Calculated properties

1. In3NSb2 (P3m1): PBE (remark: doubtful: it includes the strain energy of another functional's geometry) formation energy 0.26 eV/atom
2. intermetallic TiMoAl2 (Amm2): EAM (force field) bulk modulus 73 GPa
3. gadolinium scandium oxide (GdScO3) (Pmm2): PBE magnetic moment 1.40 μB per atom
4. platinum nickel silicide PtNi3Si4 (Pm), biaxially strained by +1.5% in the (001) plane, cell otherwise fixed: PBEsol density of states within about 0.2 eV of the Fermi energy 0.270 states/eV per atom, ΔE vs. the undeformed cell 7.346 meV atom⁻¹, avg. in-plane stress (+ = tension) 6.116 GPa
5. ordered Sc0.5Ga0.5N (R-3m): PBE volume per atom 10.7 Å^3/atom
6. intermetallic Mn6FeCu (Pm-3): PBE (remark: doubtful) density of states within about 0.2 eV of the Fermi energy 1.291 states/eV per atom, Hill shear modulus 92.98 GPa, Young's modulus (Voigt–Reuss–Hill average) 249.6 GPa, stiffness matrix element C11 461.9 GPa, stiffness matrix element C12 165.0 GPa, stiffness matrix element C44 67.35 GPa
7. tin lead oxide SnPbO2 (Cmc21): LDA (remark: doubtful: it includes the strain energy of another functional's geometry) formation energy -1.33 eV/atom
8. ordered W0.5Mo0.5O3 (Fm-3m), (001)-plane biaxial strain: -1.2%: PET-OMAD-S (machine-learned potential) volume per atom 13.4 Å^3/atom
9. C1 Mo1 N1 Ru1 (P63mc): r2SCAN volume per atom 10.4 Å^3/atom
10. C1 Hf1 Si1 W1 (R3m), ε = +2% along [1-100], all other strain components zero: PBEsol avg. NN distance r_NN 2.284 angstrom, shortest Si–neighbor distance in the first coordination shell 2.614 angstrom, first-shell Si bond distance (max.) 2.876 angstrom
11. ordered LiTa0.5Nb0.5O3 (R3), (0001)-plane biaxial strain: +1.6%: PBEsol (remark: doubtful) conduction-band effective mass 1.31 mₑ
12. intermetallic Li3In (I4/mmm): rSCAN (remark: doubtful: it includes the strain energy of another functional's geometry) formation energy -0.28 eV/atom
13. ordered Sn0.25Si1.25Ge0.5C (P3m1), (10-10)-plane biaxial strain: +1%: rev-vdW-DF2 density of states within about 0.4 eV of the Fermi energy 0.171 states/eV per atom
14. yttrium nickel gallium carbide YNi2Ga2C (I4/mmm): PBE density of states within about 0.2 eV of the Fermi energy 0.460 states/eV per atom, intraband plasma frequency ω_p (isotropic average) 3.971 eV, ab-plane unscreened plasma frequency 3.838 eV, c-axis Drude plasma frequency 4.224 eV, orientationally averaged ρλ figure of merit 14.20 10⁻¹⁶ Ω m², in-plane ρλ product 15.83 10⁻¹⁶ Ω m²
15. O8 Si3 Ti1 (Immm): MACE-MPA-0+D3(BJ) (machine-learned potential) volume per atom 8.5 Å^3/atom
16. tungsten chromium oxide W2CrO9 (P4/mmm), with the lattice vectors of W2MoO9: PBEsol density of states within about 0.4 eV of the Fermi energy 0.373 states/eV per atom, spin polarization near the Fermi level -13.37 %, largest atomic spin magnetic moment 0.147 Bohr magnetons
17. CoNi3Si8 (Cmmm), +1% biaxial strain in the (001) plane: MACE-MPA-0 (machine-learned potential) volume per atom 13.4 Å^3/atom
18. Ge1 S1 Se1 (P3m1), (0001)-plane biaxial strain: -2.4%: PBE+D3(BJ) ΔE vs. the undeformed cell 12.39 meV atom⁻¹, avg. in-plane stress (+ = tension) -3.923 GPa
19. MnGa2GeO6 (P-6m2): PBE (remark: doubtful: it includes the strain energy of another functional's geometry) formation energy -1.47 eV/atom
20. MnFeCo6 (P4/mmm), at 6 GPa: MACE-MPA-0 (machine-learned potential) volume per atom 10.8 Å^3/atom
21. ordered Hg0.5Zn0.5Se0.5Te0.5 (R3m), +1% axial strain in the [11-20] direction: PBE a 4.398 angstrom, c 21.40 angstrom, ρ 6.522 g/cm³, avg. NN distance r_NN 2.586 angstrom, shortest Te–neighbor distance in the first coordination shell 2.685 angstrom, first-shell Te bond distance (max.) 2.846 angstrom
22. Sc2InN3 (Immm), -2.4% uniaxial strain along [100]: AM05 harmonic average of the effective mass of holes over crystal directions 0.555 mₑ
23. niobium molybdenum sulfide NbMoS4 (P-6m2): LDA volume per atom 17.5 Å^3/atom
24. Sr3GeTe (P3m1): MACE-MPA-0 (machine-learned potential) Hill shear modulus 11.48 GPa, Young's modulus (Voigt–Reuss–Hill average) 30.26 GPa, stiffness matrix element C11 46.79 GPa, stiffness matrix element C12 32.62 GPa, stiffness matrix element C13 15.34 GPa, stiffness matrix element C33 37.35 GPa
25. ordered ZnS0.5Se0.5 (R3m), +0.75% axial strain in the [1-100] direction: PBE a 3.967 angstrom, c 19.33 angstrom, ρ 4.596 g/cm³, avg. NN distance r_NN 2.388 angstrom, shortest Zn–neighbor distance in the first coordination shell 2.354 angstrom, first-shell Zn bond distance (max.) 2.479 angstrom
26. W2TaSi3 (Cm): WC (remark: doubtful: it includes the strain energy of another functional's geometry) formation energy -0.29 eV/atom
27. tantalum molybdenum silicide TaMo2Si6 (C222): r2SCAN+rVV10 density of states within about 0.2 eV of the Fermi energy 0.277 states/eV per atom
28. ordered Mg0.2Zn0.8S0.8Se0.2 (R3m), ε = +4.5% along [0001], all other strain components zero: PBEsol conduction-band effective mass 0.14 mₑ
29. Ti7TaSiC3 (Cm), +1.5% shear strain between [001] and [010]: PET-OMAD-S (machine-learned potential) ΔE vs. the undeformed cell 0.058 meV atom⁻¹, shear stress 0.092 GPa
30. calcium iron phosphide CaFe2P2 (I4/mmm): PBE+D2 (remark: doubtful: it includes the strain energy of another functional's geometry) formation energy -0.95 eV/atom
31. LiMnSeTe (Cm), +1.5% uniaxial strain along [100]: PBEsol density of states within about 0.4 eV of the Fermi energy 0.256 states/eV per atom, largest atomic spin magnetic moment 3.884 Bohr magnetons, σ (uniaxial, tension positive) 0.594 GPa
32. calcium palladium oxide Ca4PdO6 (R-3c), (0001)-plane biaxial strain: -1.2%: LAK volume per atom 12.8 Å^3/atom